Simulation summary

| crystal | symmetry | case | method | remark | mean Fermi velocity [×10⁵ m/s] |
|---|---|---|---|---|---|
| BaRh3Pb6 | Cmcm | r2SCAN structure, axes c < a < b | DFT-r2SCAN | - | 5.17 |
| Ca2MgPd2 intermetallic | Immm | r2SCAN-relaxed structure, a < b < c | DFT-HSE06 | - | 9.01 |
| niobium platinum germanide NbPtGe | Pnma | structure optimized with r2SCAN, axes chosen so that c > a > b | DFT-PBEsol | - | 2.84 |
| Au2Ga intermetallic | Cmc21 | geometry optimized at the r²SCAN level, axis convention a < c < b | r2SCAN + SOC | - | 8.45 |
| lanthanum indium silicide La2InSi2 | Pbam | r2SCAN-optimized geometry with lattice parameters c < a < b | DFT-HSE06 | - | 5.32 |
| Heusler YPd2Pb | Fm-3m | r2SCAN structure | DFT-r2SCAN | the lattice has imaginary phonons at 295 K in one or more functionals | 6.92 |
| triclinic iridium ditelluride | P-1 | r2SCAN-relaxed structure, a < b < c | DFT-HSE06 | without dispersion, so weakly bound layers or chains may lie too far apart | 7.00 |
| LuHCl | R-3m | r2SCAN-optimized geometry | DFT-r2SCAN | without dispersion, so weakly bound layers or chains may lie too far apart | 3.88 |
| potassium graphite (KC8) | - | r2SCAN-relaxed structure, a < b < c | DFT-HSE06 | - | 8.11 |
| LaRh2B2C | I4/mmm | r2SCAN-optimized geometry | r2SCAN + SOC | - | 5.72 |
| YZnSn intermetallic | P63/mmc | r2SCAN-optimized geometry | LAK | - | 5.70 |
| KAu4Sn2 | I-4c2 | r2SCAN structure | DFT-r2SCAN | - | 8.36 |
| lithium rhodium hydride Li4RhH4 | I4/m | r2SCAN-optimized geometry | DFT-HSE06 | - | 7.53 |
| Sc4BCl6 | Pbam | r2SCAN-optimized geometry with lattice parameters c < a < b | DFT-PBEsol | - | 2.52 |
| Chevrel phase CdMo6Se8 | - | r2SCAN-optimized geometry | DFT-HSE06 | - | 1.88 |
| LiRh3 | Imm2 | r2SCAN structure, axes a < c < b | DFT-r2SCAN | - | 5.77 |
| D022 titanium trialuminide | I4/mmm | r2SCAN-optimized geometry | DFT-r2SCAN | - | 5.69 |
| yttrium molybdenum carbide YMoC2 | Pnma | structure optimized with r2SCAN, axes chosen so that c > a > b | DFT-HSE06 | - | 5.30 |
| LuNiAl4 | Cmcm | r2SCAN structure, axes a < c < b | DFT-PBEsol | - | 6.31 |
| SrNi4Sn2 intermetallic | I4/mcm | r2SCAN-optimized geometry | r2SCAN + SOC | - | 3.42 |
| Fe3C-type Pd3Si | - | r2SCAN-optimized geometry with lattice parameters c < a < b | DFT-PBEsol | - | 4.68 |
| tungsten cobalt phosphide WCoP | Pnma | structure optimized with r2SCAN, axes chosen so that c > a > b | DFT-HSE06 | - | 3.88 |
| LaNiGa2 | Cmmm | r2SCAN structure, axes a < c < b | r2SCAN + SOC | - | 4.51 |
| Zr5CuBi3 intermetallic | P63/mcm | r2SCAN-optimized geometry | DFT-r2SCAN | - | 3.97 |